First-principles data

crystal & symmetry & system & theory & remark & result \\
\hline
ZrIr$_{2}$Zn intermetallic & P4/mmm & -1.5% biaxial strain in the (110) plane & vdW-DF3-opt1 & - & N(E) within ~0.2 eV of E$_{F}$ 0.219 states/eV per atom; average electron speed at the Fermi level 5.717 10⁵ m/s; strain-induced change in total energy 9.381 meV per atom; average in-plane stress (σ$_{xx}$ + σ$_{yy}$)/2 (tensile > 0) -6.426 GPa \\
HfSc2Ru3 & P4/mmm & - & optB88-vdW & - & N(E) within ~0.2 eV of E$_{F}$ 0.568 states/eV per atom \\
MoSi$_{2}$C$_{3}$ & P3m1 & - & OFR2 & - & N(E) within ~0.2 eV of E$_{F}$ 0.239 states/eV per atom \\
titanium sulfide (TiS$_{2}$) & R3m & - & LDA (VWN) & - & N(E) within ~0.2 eV of E$_{F}$ 0.682 states/eV per atom; average electron speed at the Fermi level 1.518 10⁵ m/s \\
Tl3InP2Bi2 & C2 & - & optB88-vdW & - & N(E) within ~0.2 eV of E$_{F}$ 0.115 states/eV per atom \\
AgYSn$_{2}$ intermetallic & P4/mmm & - & DFT (LDA) & - & N(E) within ~0.2 eV of E$_{F}$ 0.424 states/eV per atom \\
LaNi$_{2}$PN & Cmcm & - & DFT-HSE06 & - & N(E) within ~0.2 eV of E$_{F}$ 0.388 states/eV per atom \\
MgZrAuAg intermetallic & F$\bar{4}$3m & - & PBEsol+SOC & - & N(E) within ~0.2 eV of E$_{F}$ 0.469 states/eV per atom; average electron speed at the Fermi level 4.578 10⁵ m/s; shear modulus (VRH average) 38.95 GPa; Young's modulus (Voigt–Reuss–Hill average) 105.3 GPa; second-order elastic constant C$_{11}$ 145.8 GPa; second-order elastic constant C$_{12}$ 105.6 GPa \\
InGeGaTe$_{3}$ & I4mm & +2% biaxial strain in the (100) plane & DFT-PBEsol & doubtful: the average over energy may be far from the value at the Fermi level itself, and can even change the other way & N(E) within ~0.2 eV of E$_{F}$ 0.352 states/eV per atom \\
scandium titanium phosphide (ScTiP$_{2}$) & R$\bar{3}$m & at 5 GPa & DFT-PBEsol & - & N(E) within ~0.2 eV of E$_{F}$ 0.475 states/eV per atom; average electron speed at the Fermi level 4.657 10⁵ m/s \\
Ni$_{2}$PdZn$_{3}$ intermetallic & P4/mmm & on the lattice of Rh2PdZn3 & DFT-HSE06 & - & N(E) within ~0.2 eV of E$_{F}$ 0.359 states/eV per atom \\
cobalt silicide (Co$_{3}$Si) & Pm$\bar{3}$m & - & DFT-HSE06 & - & N(E) within ~0.2 eV of E$_{F}$ 0.274 states/eV per atom; spin polarization ratio near the Fermi energy -5.81 %; maximum local spin moment 1.776 μB \\
Hf$_{3}$Rh$_{2}$Cu intermetallic & P4/mmm & on the lattice of Hf3Co2Cu & DFT-r2SCAN & - & N(E) within ~0.2 eV of E$_{F}$ 0.737 states/eV per atom \\
Ta$_{3}$V$_{2}$CN$_{4}$ & P3m1 & - & SCAN & - & N(E) within ~0.2 eV of E$_{F}$ 0.336 states/eV per atom \\
LaCuP & I41md & on the lattice of LaRhP & vdW-DF-cx & - & N(E) within ~0.2 eV of E$_{F}$ 0.665 states/eV per atom \\
MgRuNiAl intermetallic & F$\bar{4}$3m & - & LAK & - & N(E) within ~0.2 eV of E$_{F}$ 0.358 states/eV per atom; average electron speed at the Fermi level 6.548 10⁵ m/s \\
BaZrAs2 & P63/mmc & - & DFT-PBEsol & - & N(E) within ~0.2 eV of E$_{F}$ 0.207 states/eV per atom; shear modulus (VRH average) 37.78 GPa; Young's modulus (Voigt–Reuss–Hill average) 95.84 GPa; second-order elastic constant C$_{11}$ 98.88 GPa; second-order elastic constant C$_{12}$ 45.05 GPa; second-order elastic constant C$_{13}$ 53.05 GPa \\
nickel silicide (NiSi) & C2/m & - & vdW-DF-cx & - & N(E) within ~0.2 eV of E$_{F}$ 0.410 states/eV per atom; average electron speed at the Fermi level 7.550 10⁵ m/s \\
barium scandium oxide (BaScO$_{3}$) & Pm$\bar{3}$m & - & DFT-r2SCAN & - & N(E) within ~0.2 eV of E$_{F}$ 1.080 states/eV per atom; polarization-averaged intraband plasma energy 2.777 eV; direction-averaged resistivity scaling figure of merit (ρ$_{0λ}$) 13.34 10⁻¹⁶ Ω m² \\
Ba2N2Br & C2/c & -2.4% uniaxial strain along [100] & DFT (LDA) & - & N(E) within ~0.2 eV of E$_{F}$ 0.466 states/eV per atom \\
strontium lanthanum palladium antimonide (SrLaPd$_{2}$Sb$_{2}$) & P$\bar{3}$m1 & - & r2SCAN+rVV10 & - & N(E) within ~0.2 eV of E$_{F}$ 0.293 states/eV per atom \\
TiRuCN & P-3m1 & - & HSE12 & - & N(E) within ~0.2 eV of E$_{F}$ 0.420 states/eV per atom \\
Ti$_{2}$NiAg intermetallic & P4/mmm & on the lattice of Sc2NiAg & AM05 & - & N(E) within ~0.2 eV of E$_{F}$ 1.710 states/eV per atom; average electron speed at the Fermi level 1.855 10⁵ m/s; spin polarization ratio near the Fermi energy 26.27 %; maximum local spin moment 0.413 μB \\
Ga$_{2}$NAs & P3m1 & -1% biaxial strain in the (0001) plane & HISS & - & N(E) within ~0.2 eV of E$_{F}$ 0.071 states/eV per atom; strain-induced change in total energy 2.505 meV per atom; average in-plane stress (σ$_{xx}$ + σ$_{yy}$)/2 (tensile > 0) -2.464 GPa \\
Ti$_{3}$Pt$_{2}$Ga intermetallic & P4/mmm & - & DFT (LDA) & - & N(E) within ~0.2 eV of E$_{F}$ 0.944 states/eV per atom \\
KSrHf2O6 & P4/mmm & on the lattice of KSrNb2O6 & DFT-HSE06 & - & N(E) within ~0.2 eV of E$_{F}$ 0.426 states/eV per atom \\
ZrPtGa intermetallic & P6$_{3}$/mmc & - & r2SCAN+rVV10 & - & N(E) within ~0.2 eV of E$_{F}$ 0.549 states/eV per atom \\
Zr$_{3}$In intermetallic & Pmmm & - & HISS & - & N(E) within ~0.2 eV of E$_{F}$ 0.829 states/eV per atom \\
mercury phosphide (HgP$_{2}$) & P6$_{3}$/mmc & - & DFT-PBEsol & - & N(E) within ~0.2 eV of E$_{F}$ 0.142 states/eV per atom \\
AgCu5 & P4/mmm & at 20 GPa & HISS & - & N(E) within ~0.2 eV of E$_{F}$ 0.200 states/eV per atom \\
MgCu$_{2}$Zn$_{3}$ intermetallic & P6/mmm & - & DFT-HSE06 & - & N(E) within ~0.2 eV of E$_{F}$ 0.227 states/eV per atom \\
Ga3PSb2 & P3m1 & +3% shear strain between [0001] and [11-20] & LAK & - & N(E) within ~0.2 eV of E$_{F}$ 0.020 states/eV per atom \\